DFT results

At the harmonic transition-state theory on r2SCAN+rVV10//rev-vdW-DF2 level, the elementary step CCHCHCCCH2CH2CO* + * → CCH2CH2CO* + CCHCHC* on Ru(0001) (remark: the same calculation in rev-vdW-DF2 missed its lab check on barriers) shows a log10 of the forward rate constant in s⁻¹ (200 °C) of 7.1, a log10 of the forward rate constant in s⁻¹ (300 °C) of 8.1, a log10 of the forward rate constant in s⁻¹ (400 °C) of 8.8 and a log10 of the backward rate constant in s⁻¹ (300 °C, per site at unit coverages) of 1.3.